Calculated properties

At the PBEsol ΔSCF on r2SCAN+rVV10 geometries level, an Al atom (bonded to 2 C and Cl, and to O of the surface) of intact adsorbed AlEt2Cl on (101) face of alpha-cristobalite SiO2 carrying 4.9 hydroxyls per square nanometre as single silanols (θ = 0.61 nm⁻²) (remark: its lab check passed, but had no case like this; its calibration, in a metal, may not carry over) shows an Al 2p3/2 core-level binding energy (CLBE, from the surface's pre-adsorption vacuum level, aligned to one measured peak) of 78.85 eV.

According to harmonic transition-state theory on RPBE//rev-vdW-DF2, the reaction Ni(dmap)2* → Ni(dmap)* + dmap* on Al/Ni-terminated NiAl(110) precovered with 21.9 Ni per nm² (1.64 nm² cell, dmap: 1-dimethylamino-2-propoxide) (remark: may include the slab's own magnetism; the program warned about an electronic state; DFT didn't follow the whole path; may be too fast, as any rise to the separated fragments isn't counted) has a 200 °C forward rate constant, log10(k/s⁻¹) of 12.4, a 300 °C forward rate constant, log10(k/s⁻¹) of 12.6, a 400 °C forward rate constant, log10(k/s⁻¹) of 12.6 and a log10 of the fraction of gas-phase collisions with the surface that lead to reaction at 300 °C of -1.2.

According to LAK on r2SCAN geometries, a Zn atom (bonded to 4 O; 3.88 Å from the defect) at an O vacancy (charge 0; the missing O was bonded to 1 In, 2 Ga and 1 Zn; nearest metals In at 1.6 Å, Ga at 2.0 Å, Zn at 2.1 Å, Ga at 2.2 Å and Zn at 3.6 Å) in amorphous In-Ga-Zn oxide (In:Ga:Zn = 1:3:2) (remark: such values missed their lab check; a learned potential made the glass) has a nuclear quadrupole coupling constant C_Q of ⁶⁷Zn of -18.9 MHz.

According to HSE06 on r2SCAN geometries, a Ga atom (bonded to 4 O; 3.39 Å from the defect) (the higher in coupling of 2 such) at interstitial H (charge -1; as a hydroxyl; nearest metals Ga at 2.4 Å, Ga at 2.6 Å, Ga at 3.0 Å, Ga at 3.4 Å and Ga at 3.4 Å) in amorphous-phase Ga2O3 (remark: such values missed their lab check; a learned potential made the glass; metals trap two of the electrons; includes a lasting rearrangement of the glass) has a ⁷¹Ga quadrupolar coupling constant C_Q of -15.4 MHz.

According to r2SCAN+rVV10, a single Mg adatom on bare wurtzite ZnO(10-10) (remark: the adatom is metastable, as it's lower once it enters or rearranges the surface) has a shortest distance to an O atom at the most stable adsorption site of 1.97 Å, a height above the topmost atom of the clean surface at the most stable adsorption site of 1.42 Å, a net atomic charge from Bader analysis at the most stable site of 1.16 e and an adatom local spin magnetic moment, magnitude, by Hirshfeld analysis at the energetically most favorable site of 0.00 Bohr magnetons.

According to PBE0-D3(BJ)/SMD//B3LYP-D4 with 12 explicit outer waters, the aqueous-phase ligand exchange [VO(H2O)5]²⁺ + HPO4²⁻ → [VO(HPO4)(H2O)4] + H2O (ligand, in any protonation state: phosphate) (remark: the same calculation in ωB97M-V/SMD missed its lab check; the method's mean absolute error on like measurements is 3.3 log units; a structure keeps a stray imaginary mode) has a log10 of the stability constant at 25 °C of 8.1.

According to rev-vdW-DF2, the band of the twist of NH2 bonded to Hf and Si (mixed with the N-N stretch of NH2 bonded to Hf and N; wag of NH2 bonded to Hf and N; the higher in wavenumber of 2 such; 2 modes per cell) at the reacting site after the step N-HfCl3* + N2H4 → N-HfCl2(NHNH2)* + HCl (earlier: HfCl4 binds at N-H and loses Cl as HCl) on β-Si3N4(0001) with 6.0 NH2 and 6.0 NH per nm² (1.5 nm² cell) (remark: not checked against measurements; the product may have lower forms) has a per-cell infrared absorption intensity for light polarized normal to the surface of 4.9 km/mol.

According to DD-r2SCAN, Cr on Al's site in zinc-blende AlAs in F-43m (net spin 3 μB at charge 0 and 4 μB at charge -1) (remark: from an extrapolated curve; such barriers missed their lab check, and real ones can be far lower) has a classical hole capture barrier at charge -1 from the configuration coordinate diagram of 1.30 eV.